DFT results

* In4GeS3 (I4/mmm), at 300 K: DFT-r2SCAN phonon frequency below which 50% of the heat is carried for a grain size of 100 nm 64 cm-1, phonon frequency below which 90% of the heat is carried for a grain size of 100 nm 142 cm-1
* AgInCr<sub>4</sub>Se<sub>8</sub> (No. 216): r2SCAN and HSE06 largest thickness-shear coupling k² 0.0 %, largest effective e<sub>31</sub> of a substrate-clamped film 0.02 C m⁻², energy harvesting figure of merit in the optimum orientation 0 GPa